Simulation summary

formula; symmetry; system; functional; result
monoclinic NaYMnWO6; P21; -; HSE06; cell volume per atom 11.9 Å³ per atom
tetragonal Hf9GaGe4; I4/mcm; (001) surface; r2SCAN; γ_surf 1.95 J/m2
Zn5Ga10Se12S8; I-4; -; r²SCAN+rVV10; formation energy per atom -0.80 eV atom⁻¹
tetragonal Sr2FeTiO6; P4/mmm; neutral vacancy on the O sublattice; r²SCAN+U; change in net spin moment caused by a single vacancy 1.98 μ_B